At the GGA-PBE level, Ag4Li4SO3 (space group Imm2, #44) shows an atomic volume of 16 A^3/atom.
At the GFN1-xTB (tight binding) level, Ga2PAs (space group Cm, #8) shows an atomic volume of 23 A^3/atom.